Computed values

Q: What does r2SCAN give for CaIrO3-type MgSiO3?
A: The electron density-of-states effective mass is 0.40 m₀, the effective conduction band density of states (300 K) is 6.4e+18 per cm³, the E_CB2 − E_CB1 is 2.19 eV, the valence-band hole effective mass is 2.6 m₀, the mdh* is 6.9 m₀ and the VB effective density of states at room temperature is 4.5e+20 per cm³.

Q: What does r2SCAN give for tetragonal intermetallic HfPd9Bi2 (P4/mmm, No. 123) (remark: metallic, and in good metals electrons carry most of the heat)?
A: The Pugh's ductility index (B/G) is 3.61, the longitudinal elastic wave velocity (vl) is 4.01 km s⁻¹, the transverse elastic wave velocity vt is 1.80 km s⁻¹, the Debye sound velocity vD is 2.03 km s⁻¹, the Debye temperature (ΘD) is 236 K and the minimum lattice thermal conductivity is 0.65 W/mK.

Q: What does r2SCAN give for CaPt(BO3)2 (R-3)?
A: The G is 60.1 GPa, the Young's modulus E is 158 GPa, the Poisson's ratio ν is 0.31, the density is 5.51 g/cm³, the bulk modulus (K) is 131 GPa and the AU is 1.5.

Task: estimate the r2SCAN+U+rVV10 result for monoclinic lithium lead copper chloride (LiPbCu2Cl6) (C2, No. 5).
Answer: occupied Cl 3p band centre relative to the VBM -2.80 eV

Q: What does r2SCAN give for tetragonal intermetallic Y2Mg2Ag (I4/mmm, No. 139)?
A: The avg. Bader vol. (Y) is 20.3 Å^3, the avg. Bader vol. (Mg) is 27.2 Å^3 and the avg. Bader vol. (Ag) is 31.9 Å^3.

Task: estimate the r2SCAN result for Pt6Cu5Au (Immm).
Answer: Pt 5d PDOS per atom integrated over occupied states 9.1, normalized first moment of the occupied Pt 5d projected density of states about EF -2.90 eV, Cu 3d PDOS per atom integrated over occupied states 9.7, normalized first moment of the occupied Cu 3d projected density of states about EF -2.29 eV, Au 5d PDOS per atom integrated over occupied states 9.6 and normalized first moment of the occupied Au 5d projected density of states about EF -4.56 eV

Q: What does HSE06 give for rhombohedral RaAsH (R3m, No. 160)?
A: The theoretical bandgap energy is 1.52 eV.

Q: What does r2SCAN+U give for hexagonal silver cobalt oxide (AgCoO2) (P63/mmc, No. 194)?
A: The avg. Bader vol. (Ag) is 16.5 Å^3, the avg. Bader vol. (Co) is 7.2 Å^3 and the avg. Bader vol. (O) is 9.9 Å^3.

Task: estimate the r2SCAN result for cubic intermetallic SrCa10Ag3 (Fm-3m, No. 225).
Answer: heat of formation -0.11 eV atom⁻¹

Q: What does r2SCAN give for orthorhombic niobium tungsten germanide (Nb14WGe) (Cmmm, No. 65)?
A: The volume is 17.6 Å³ per atom.

Q: What does r2SCAN+rVV10 give for Cs3Hg2Cl2F5 (I4/mmm)?
A: The minimum mercury–fluorine bond distance d_min is 2.23 Å, the minimum mercury–chlorine bond distance d_min is 2.52 Å and the minimum cesium–fluorine bond distance d_min is 3.08 Å.

Q: What does r2SCAN give for orthorhombic nickel gold nitride (Ni3AuN) (Cmmm, No. 65)?
A: The heat of formation is 0.00 eV atom⁻¹.

Q: What does r2SCAN+rVV10 give for Nb2CS2 (R-3m)?
A: The B0 is 75 GPa.

Task: estimate the r2SCAN result for SrCuPdF6 (P312).
Answer: conduction-band effective mass 40.00 m₀

Task: estimate the r2SCAN shifted to the HSE06 gap result for monoclinic zinc molybdenum oxide (ZnMo2O7) (P21, No. 4).
Answer: E_onset (direct absorption, α = 1/μm) 4.91 eV, theoretical absorption onset relative to the band gap 0.08 eV, E_onset (direct absorption, α = 10/μm) 5.03 eV, α_dir(589 nm) 0.00 per μm and theoretical maximum power conversion efficiency of a 0.5 μm thick solar cell from direct absorption 0.0 %

Q: What does r2SCAN give for hexagonal SrRh6SiP3 (P-6m2, No. 187)?
A: The electric field gradient Vzz at P is 1.95 ×10²¹ V/m² and the P-site field-gradient asymmetry parameter is 0.66.

Q: What does r2SCAN+U give for triclinic gallium vanadium oxide (GaV2O5) (P-1, No. 2)?
A: The volume is 10.3 Å³ per atom.

Task: estimate the r2SCAN result for RbTa(PO4)2 (P-3).
Answer: theoretical Eg (direct) 4.28 eV and theoretical Eg^SOC 4.11 eV

Q: What does r2SCAN+rVV10 give for C15H16FeO2 (P21)?
A: The electric field gradient Vzz at Fe is 12.0 ×10²¹ V/m² and the Fe-site field-gradient asymmetry parameter is 0.04.

Task: estimate the r2SCAN result for CaAg5Al7 (Imm2).
Answer: elastic stiffness constant C44 47.2 GPa, elastic stiffness constant C55 52.9 GPa and elastic stiffness constant C66 51.3 GPa

Q: What does r2SCAN+U give for In3UCl7 (Cm)?
A: The uranium site moment is 1.89 μB.

Q: What does r2SCAN give for monoclinic intermetallic HfAg5 (C2/m, No. 12)?
A: The avg. Bader vol. (Hf) is 14.6 Å^3 and the avg. Bader vol. (Ag) is 18.6 Å^3.

Q: What does r2SCAN give for Y3SnB (Pm-3m)?
A: The Y 4d contribution to N(EF) in states per eV per Y atom is 0.31, the Sn 5s contribution to N(EF) in states per eV per Sn atom is 0.002, the Sn 5p contribution to N(EF) in states per eV per Sn atom is 0.048 and the B 2p contribution to N(EF) in states per eV per B atom is 0.26.

Q: What does r2SCAN give for CuGe3Se4 (Pmn21)?
A: The volume is 23.0 Å³ per atom.

Q: What does r2SCAN+rVV10 give for triclinic C5H6N2O5 (P-1, No. 2)?
A: The energy spacing of the two uppermost valence bands is 0.49 eV.

Q: What does r2SCAN give for BiZnO2F (P4mm)?
A: The elastic stiffness constant C11 is 154 GPa, the elastic stiffness constant C12 is 102 GPa, the elastic stiffness constant C13 is 37.7 GPa, the elastic stiffness constant C33 is 66.5 GPa, the elastic stiffness constant C44 is 16.6 GPa and the elastic stiffness constant C66 is 85.0 GPa.

Q: What does r2SCAN+rVV10 give for monoclinic rubidium potassium indium bromide (RbKIn2Br4) (P2/m, No. 10)?
A: The electron density-of-states effective mass is 0.46 m₀, the effective conduction band density of states (300 K) is 7.7e+18 per cm³, the E_CB2 − E_CB1 is 0.61 eV, the valence-band hole effective mass is 4.3 m₀, the mdh* is 6.4 m₀ and the VB effective density of states at room temperature is 4.1e+20 per cm³.

Task: estimate the r2SCAN+rVV10 result for orthorhombic CuNi(CN)4 (Cmcm, No. 63).
Answer: electric field gradient Vzz at Cu -6.07 ×10²¹ V/m², Cu-site field-gradient asymmetry parameter 0.27, modulus of the copper nuclear quadrupole coupling e²Qq/h 32.3 MHz, highest Cu NQR frequency 16.3 MHz, electric field gradient Vzz at Ni -6.66 ×10²¹ V/m² and Ni-site field-gradient asymmetry parameter 0.27

Q: What does r2SCAN give for BaPdF4 (I4/mcm)?
A: The avg. Bader vol. (Ba) is 23.9 Å^3, the avg. Bader vol. (Pd) is 18.6 Å^3 and the avg. Bader vol. (F) is 14.9 Å^3.

Q: What does r2SCAN give for tetragonal intermetallic Sc2CuZn (P4/mmm, No. 123)?
A: The imaginary part of the interband dielectric function at 3 eV is 9.7 and the imaginary part of the interband dielectric function at 5 eV is 8.4.

Task: estimate the HSE06 result for tetragonal TlReO2F4 (P-421m, No. 113).
Answer: theoretical bandgap energy 3.80 eV

Task: estimate the r2SCAN result for monoclinic intermetallic Fe3Ni7Pd2 (C2/m, No. 12).
Answer: avg. Bader vol. (Fe) 10.5 Å^3, avg. Bader vol. (Ni) 11.4 Å^3 and avg. Bader vol. (Pd) 14.8 Å^3